Calculated properties

Calculations on an N atom (bonded to 2 C and Ta, and to Ti of the surface; one of 3 alike) of intact adsorbed Ta(NMe2)5 on clean TiN(100) surface (coverage = 0.86/nm2) with r2SCAN ΔSCF on r2SCAN+rVV10 geometries (remark: not checked against measurements) yield a core-level N 1s binding-energy shift (relative to N bonded to 2 C and Ta in gaseous Ta(NMe2)5, 1.44, 1.45 and 2.03 Å from its heavy neighbours, after adding the adsorbate-free surface's work function) of -1.10 eV, an initial-state part of the N 1s shift (relative to N bonded to 2 C and Ta in gaseous Ta(NMe2)5, 1.44, 1.45 and 2.03 Å from its heavy neighbours, after adding the adsorbate-free surface's work function) of 0.74 eV and a final-state (screening) part of the N 1s shift (relative to N bonded to 2 C and Ta in gaseous Ta(NMe2)5, 1.44, 1.45 and 2.03 Å from its heavy neighbours, after adding the adsorbate-free surface's work function) of -1.84 eV. Calculations on CoI₂ [No. 12] with optB88-vdW//rev-vdW-DF2 (remark: not checked against measurements; open d shells are described poorly without a U) yield an E_form (from solid Co and I₂ gas) of -0.35 eV per atom. With rev-vdW-DF2, we obtain for CH₃NCH/Ti₅Si₃(0001) with mixed Si/Ti termination (remark: this method missed its lab check; the program warned about an electronic state) an E_f [CH₄(g)/NH₃(g)/H₂(g) reference] of 0.02 eV. Calculations on Mg on Si's site in α-quartz SiO2 [P3221] (in its lowest form at each charge) with HSE06 (remark: not checked against measurements) yield a lowest diagonal component of the elastic dipole tensor in its principal axes, for charge state -2 and a Fermi level at the valence band edge (positive if it swells the crystal) of 0.0 eV, a middle principal elastic dipole moment at charge -2, Fermi level at VBM (sign convention: positive expands the crystal) of 1.3 eV and a P1 in the -2 charge state for EF = Ev (elastic dipole principal values ordered P1 ≥ P2 ≥ P3, positive for dilatation of the crystal) of 7.7 eV. Calculations on W on Si's site in 4H-SiC [P63mc] (4H polytype, charge +1, spin 1/2, on the quasi-cubic site of Si, about Cs symmetry, nucleus: Si with 4 C at 1.87 to 1.88 Å, 3.14 Å from the atom with the most spin, mean of 2 alike) with DD-PBE0 on HSE06 geometries yield a ∫(ρ↑ − ρ↓) dV over the atom's Voronoi cell of 0.022 electrons. With rev-vdW-DF2, we obtain for CH₃F_ads on ruthenium (0001) (remark: this method missed its lab check on binding energies) a free energy of adsorption with harmonic vibrational contributions at 200 °C and 10 Pa of 0.74 eV, a free energy of adsorption with harmonic vibrational contributions at 300 °C and 10 Pa of 0.94 eV and a free energy of adsorption with harmonic vibrational contributions at 400 °C and 10 Pa of 1.14 eV. With r2SCAN-D4//ωB97X-D3(BJ), we obtain for the gas-phase dissociative electron attachment e⁻ + BiH2 → BiH⁻ + H (remark: not checked against measurements) a thermodynamic threshold energy at 0 K of 0.92 eV. With HSE06 on r2SCAN geometries, we obtain for a Ga atom (bonded to 5 O; 3.28 Å from the defect) at an O vacancy holding one H (charge -1; as H on metal; the missing O was bonded to 3 In and 1 Zn; nearest metals Zn at 1.5 Å, Zn at 1.7 Å, Zn at 1.8 Å, Zn at 2.4 Å and Zn at 3.2 Å) in amorphous form of InGaZnO₄ (remark: such values missed their lab check; a learned potential made the glass; metals trap two of the electrons, and in HSE06 such forms are almost never as stable as charge +1; includes a lasting rearrangement of the glass) a C_Q(⁷¹Ga) of -19.9 MHz. With ωB97M-V//ωB97X-D3(BJ), we obtain for the gas-phase reaction In(CH₃)₃ + N₂H₄ → In(NH₂NH)(CH₃)₂ + CH₄ an Eckart tunneling correction factor for the highest transition state at 100 °C of 7.1, an Eckart tunneling correction factor for the highest transition state at 200 °C of 3, an Eckart tunneling correction factor for the highest transition state at 300 °C of 2 and an Eckart tunneling correction factor for the highest transition state at 400 °C of 1.7. With rev-vdW-DF2, we obtain for CH₃CH₂CHCH₂_ads on rhodium (111) a ΔE_ZPE,ads of -0.05 eV, a q_Bader(ads) of -0.10 e, an adsorbate-induced work function change, one adsorbate per 1.01 nm² of -0.83 eV and an upper end of the adsorbate's harmonic vibrational spectrum of 3018 1/cm. Calculations on the cleavage of the Si–N bond of the silicon nitride cluster model Si(NHSiH₃)₂(OH)-NHSiH₃ by HF in aqueous solution (3 additional explicit H₂O, etchant at 1 mol L⁻¹, associative reaction path) with LC-ωPBE-D3(BJ)/SMD//B3LYP-D4 (remark: this method missed its lab check) yield a ΔG(separated reactants → reactant complex) at 25 °C of 29.0 kJ mol⁻¹, a ΔG‡(TS1) vs. separated reactants (Si–F formation, 25 °C) of 49.1 kJ mol⁻¹, a G(first intermediate, adduct) − G(separated reactants) at 25 °C of -1.6 kJ mol⁻¹, a Gibbs free energy change from the separated reactants to the second intermediate, an adduct, at 25 °C of 1.0 kJ mol⁻¹, a ΔG‡(TS2) with respect to the separated reactants for Si–N bond scission at 25 °C of 13.3 kJ mol⁻¹ and a G(product complex) − G(separated reactants) at 25 °C of -18.6 kJ mol⁻¹. Calculations on the gas-phase ligand exchange Ni(EtCp)2 + AlH3 → NiH(EtCp) + AlH2(EtCp) with ωB97M-V//ωB97X-D3(BJ) yield an Eckart tunneling correction factor for the highest transition state at 100 °C of 1, an Eckart tunneling correction factor for the highest transition state at 200 °C of 1, an Eckart tunneling correction factor for the highest transition state at 300 °C of 1 and an Eckart tunneling correction factor for the highest transition state at 400 °C of 1. With PBEsol at r2SCAN's lattice, we obtain for a nearest-neighbor Oᵢ–Hᵢ pair in ZrHfO₄ [No. 7] (polar orthorhombic phase, Hf and Zr in alternate (001) planes, charge +1, at a 3-fold site of O, C1 symmetry, local vibrational mode: the highest of 4, mainly a stretch of O-H) a harmonic frequency of 3432 1/cm. With HSE06 (partly with r2SCAN force constants) + T-matrix and Boltzmann transport, we obtain for the point defect C_In in bixbyite In₂O₃ (C displaced from the C2 In site (C_i–V_In-like), q = +1, without phonon-carrier scattering, 1×10²⁰ defects/cm³) (remark: the same calculation in r2SCAN missed its lab check on dopants that give free carriers; the defect's scattering is probably a little low; rough, as an atom is too loosely held to be harmonic) a 300 K lattice thermal conductivity with phonon MFPs boundary-limited to 20 nm of 2.98 W/(m K), a 300 K lattice thermal conductivity with phonon MFPs boundary-limited to 100 nm of 4.34 W/(m K) and a 300 K lattice thermal conductivity with phonon MFPs boundary-limited to 1000 nm of 6.78 W/(m K). With HSE06 on r2SCAN geometries, we obtain for a hydroxyl's H at interstitial H (charge +1) in amorphous indium-zinc oxide (1:5 In:Zn) (remark: such values missed their lab check, which had only other elements; a learned potential made the glass; most sites include a lasting rearrangement of the glass) a ²H nuclear quadrupole coupling constant C_Q (mean absolute value, 8 sites) of 0.260 MHz, a ²H nuclear quadrupole coupling constant C_Q (absolute value, minimum over 8 sites) of 0.142 MHz, a max abs(C_Q) for ²H over 8 sites of 0.304 MHz and a ²H NQCC (C_Q) magnitude scatter (1σ, N = 8 sites) of 0.055 MHz. Calculations on gaseous Zn(acac)2(SMe2) (acac: acetylacetonato) with PBE0-D3(BJ) yield a shortest Zn-O distance, centre to ligand of 1.981 Å, a max. Zn-O bond length (central atom to ligand) of 2.028 Å, a Zn-L bond length (L bound through S) of 2.531 Å, a partial charge on the central Zn from IAO population analysis of 1.49 e and an atoms-in-molecules (AIM) charge of the central Zn atom of 1.36 e.